## VPd3 on AlN(0001)
r2SCAN with HSE06 band edges results
remark: this method failed its lab check
Schottky barrier to the conduction band: 2.99 eV
Schottky barrier to the valence band: 2.62 eV

## Sn in place of Si at the interface of NiSi(001) on Si(001), 1.12×10¹⁴ per cm²
DFT-HSE06 results
remark: an idealized interface; the same calculation in r2SCAN failed its lab check
n-type SBH: 0.87 eV
Schottky barrier height to p-type material, φ_Bp: 0.28 eV

## interface between Pb and Si(111)
r2SCAN with HSE06 band edges results
Schottky barrier to the conduction band: 0.82 eV
Schottky barrier to the valence band: 0.30 eV
experimental value: Pb on Si: Schottky barrier for electrons 0.718 eV (single crystal, (111) face, 298 K, (1x1)i interface, extrapolated to image-force ideality factor 1.01, I/V), Schottky barrier for holes 0.54 eV (p-type)

## interface between TaV₂ and AlP(001)
r2SCAN with HSE06 band edges results
remark: this method failed its lab check
Schottky barrier to the conduction band: 0.70 eV
Schottky barrier to the valence band: 1.55 eV

## Fd-3m YPt2(111) on P-3m1 Ge2Sb2Te5(0001)
r2SCAN+rVV10 with HSE06 band edges results
remark: this method failed a lab check: a barrier's change between two metals on one substrate
Schottky barrier to the conduction band: -0.02 eV
Schottky barrier to the valence band: 0.36 eV

## interface between Sc₃RuC₄ and 4H-SiC(000-1)
r2SCAN with HSE06 band edges results
remark: this method failed its lab check
Schottky barrier to the conduction band: 1.21 eV
Schottky barrier to the valence band: 1.93 eV

## a-Zr₀.₈Si₀.₂O₂ on an InP substrate
r2SCAN with hybrid band edges results
remark: a learned potential made the glass; this method failed its lab check
E_c(Zr₀.₈Si₀.₂O₂) - E_c(InP): 2.471 eV
E_v(InP) - E_v(Zr₀.₈Si₀.₂O₂): 2.301 eV

## film of Cu(001) on β-gallia-structured Ga₂O₃(100)
r2SCAN+rVV10 with HSE06 band edges results
Schottky barrier to the conduction band: 0.48 eV
experimental value: Cu on Ga2O3 (β): Schottky barrier for electrons 1.13 eV (n-type, doping 5-8E18 per cm3, e-beam evaporated contact, ideality factor 1.53, I-V)

## interface between Ag and ZnO(000-1)
r2SCAN with HSE06 band edges results
remark: this method failed its lab check
Schottky barrier to the conduction band: 1.22 eV
Schottky barrier to the valence band: 1.28 eV
experimental value: Ag on ZnO: Schottky barrier for electrons 0.69 eV (diode under 10 uW/cm2 illumination, ideality factor 1.71)

## As₂Se₃(010) (P2₁/c) with a TaNi₃(010) (Pmmn) overlayer
r2SCAN+rVV10 with HSE06 band edges results
remark: this method failed a lab check: a barrier's change between two metals on one substrate
Schottky barrier to the conduction band: 1.03 eV
Schottky barrier to the valence band: 0.93 eV

## interface between CoSn₂ and Ge(111)
r2SCAN with HSE06 band edges results
remark: this method failed its lab check
Schottky barrier to the conduction band: 0.70 eV
Schottky barrier to the valence band: -0.05 eV

## Fm-3m CoSi2(110) on F-43m GaP(110)
r2SCAN+rVV10 with HSE06 band edges results
remark: this method failed a lab check: a barrier's change between two metals on one substrate
Schottky barrier to the conduction band: 1.18 eV
Schottky barrier to the valence band: 1.03 eV

## Mo2N on AlP(110)
r2SCAN with HSE06 band edges results
remark: this method failed its lab check
Schottky barrier to the conduction band: 0.81 eV
Schottky barrier to the valence band: 1.45 eV

## LaCrO₃(110) (Pnma) with a Zr(0001) (P6₃/mmc) overlayer
r2SCAN+rVV10 with HSE06 band edges results
remark: this method failed a lab check: a barrier's change between two metals on one substrate
Schottky barrier to the conduction band: 1.61 eV
Schottky barrier to the valence band: 2.80 eV

## ZrO₂(110) (Fm-3m) with a Pd₄S(100) (P-42₁c) overlayer
r2SCAN+rVV10 with HSE06 band edges results
remark: this method failed a lab check: a barrier's change between two metals on one substrate
Schottky barrier to the conduction band: 2.11 eV
Schottky barrier to the valence band: 2.89 eV

## interface between Y₃Si₅ and Si(001), with interfacial N
r2SCAN with HSE06 band edges results
remark: this method failed its lab check
Schottky barrier to the conduction band: 0.37 eV
Schottky barrier to the valence band: 0.75 eV

## a-TaO₁.₈₂N₀.₄₅ on a WS₂ monolayer substrate
r2SCAN with hybrid band edges results
remark: a learned potential made the glass; this method failed its lab check
E_c(TaO1.82N0.45) - E_c(WS2): 0.338 eV
E_v(WS2) - E_v(TaO1.82N0.45): 1.748 eV

## Ba₅Sb₄(001) (Cmce) with a TiSi₂(111) (Fddd) overlayer
r2SCAN+rVV10 with HSE06 band edges results
remark: this method failed a lab check: a barrier's change between two metals on one substrate
Schottky barrier to the conduction band: 0.44 eV
Schottky barrier to the valence band: 0.28 eV

## a-Hf₀.₉Y₀.₁O₁.₉₅ on a 4H-SiC substrate
r2SCAN with hybrid band edges results
remark: a learned potential made the glass; this method failed a lab check: barrier for electrons
E_c(Hf₀.₉Y₀.₁O₁.₉₅) - E_c(4H-SiC): 0.918 eV

## film of Ni(111) on Ta₃N₅(011)
r2SCAN+rVV10 with HSE06 band edges results
Schottky barrier to the conduction band: 0.19 eV

## interface between ScNi and AlN(0001)
r2SCAN with HSE06 band edges results
remark: this method failed its lab check
Schottky barrier to the conduction band: 2.95 eV
Schottky barrier to the valence band: 2.66 eV

## SrNiF₆(11-20) (R-3m) with a VB(010) (Cmcm) overlayer
r2SCAN+rVV10 with HSE06 band edges results
remark: this method failed a lab check: a barrier's change between two metals on one substrate
Schottky barrier to the conduction band: 0.49 eV
Schottky barrier to the valence band: 3.35 eV

## interface between TaRu and c-BN(110)
r2SCAN with HSE06 band edges results
remark: this method failed its lab check
Schottky barrier to the conduction band: 3.13 eV
Schottky barrier to the valence band: 2.65 eV

## V2Ga5 on AlGaAs2(110)
r2SCAN with HSE06 band edges results
remark: this method failed its lab check
Schottky barrier to the conduction band: 0.96 eV
Schottky barrier to the valence band: 0.78 eV

## AuAl₂(111)/ZrNCl monolayer contact
r2SCAN+rVV10 with HSE06 band edges results
remark: this method failed a lab check: a barrier's change between two contacts, against spectra
Schottky barrier to the conduction band: 0.123 eV
Schottky barrier to the valence band: 2.758 eV

## interface between Ni₂Si and Si(111), with interfacial Sn
r2SCAN with HSE06 band edges results
remark: this method failed its lab check
Schottky barrier to the conduction band: 0.15 eV
Schottky barrier to the valence band: 0.97 eV

## interface between K and AlGaAs₂(001)
r2SCAN with HSE06 band edges results
remark: this method failed a lab check: a barrier's change between two contacts on one III–V crystal; this method failed a lab check: a barrier's change between two nitrides or other such compounds on Si or Ge
Schottky barrier to the conduction band: 1.30 eV
Schottky barrier to the valence band: 0.43 eV

## interface between Rh₃Te₂ and GaP(001)
r2SCAN with HSE06 band edges results
remark: this method failed its lab check
Schottky barrier to the conduction band: 1.78 eV
Schottky barrier to the valence band: 0.46 eV

## amorphous Si0.8Al0.2O1.63N0.18 on GaN
r2SCAN with hybrid band edges results
remark: a learned potential made the glass; this method failed a lab check: barrier for electrons
E_c(Si₀.₈Al₀.₂O₁.₆₃N₀.₁₈) - E_c(GaN): 3.988 eV

## CdSe(10-10) (P6₃mc) with a CuSe₂(010) (Pnnm) overlayer
r2SCAN+rVV10 with HSE06 band edges results
remark: this method failed a lab check: a barrier's change between two metals on one substrate
Schottky barrier to the conduction band: 0.61 eV
Schottky barrier to the valence band: 0.85 eV

## PtS(100) (P4₂/mmc) with a Hf₂S(10-10) (P6₃/mmc) overlayer
r2SCAN+rVV10 with HSE06 band edges results
remark: this method failed a lab check: a barrier's change between two metals on one substrate
Schottky barrier to the conduction band: 1.16 eV
Schottky barrier to the valence band: 0.41 eV

## SrBi₂Ta₂O₉(110) (Cmc2₁) with a Cu₃Sn(001) (Pmmn) overlayer
r2SCAN+rVV10 with HSE06 band edges results
remark: this method failed a lab check: a barrier's change between two metals on one substrate
Schottky barrier to the conduction band: 0.87 eV
Schottky barrier to the valence band: 2.86 eV